DFT results

compound, space group, case, experiment, theory, E_vac − E_VBM [eV]
monoclinic V2Mn2O7 (110) surface, C2/m, 10.0-Å-thick slab, "V2Mn2O7 (phase not stated): ionisation energy = 5.5 eV (film, UPS)", PBEsol, 5.35